Computed values

Calculations on scandium dioxide (space group C2/m, monoclinic) with DFT-r2SCAN yield a smallest separation between any scandium atom and another atom of 2.111 Å. With DFT-PBEsol, we obtain for scandium sesquioxide (space group C2/m, monoclinic) a smallest separation between any scandium atom and another atom of 1.994 Å.